compound, theory, remark, result
dissociation of adsorbed cyclo[C(CHCH2)CCCHCH] into cyclo[C(CHCH)CCCHCH]* and H* on Ru(10-15), harmonic transition-state theory on rev-vdW-DF2, this method missed its lab check on barriers, "log10 k_fwd (s⁻¹) at 200 °C 8.3; log10 k_fwd (s⁻¹) at 300 °C 9.0; log10 k_fwd (s⁻¹) at 400 °C 9.6; 300 °C reverse rate constant per site at unit coverages, log10(k/s⁻¹) 6.3"
MoO(OH)I2* → MoOI2* + OH* on Mo(111), harmonic transition-state theory on RPBE//rev-vdW-DF2, "the barrier may be far too high, as the path may not begin at the reactant's lowest pose; only an estimate, as no saddle converged", log10 k_fwd (s⁻¹) at 200 °C 3.2; log10 k_fwd (s⁻¹) at 300 °C 4.9; log10 k_fwd (s⁻¹) at 400 °C 6.1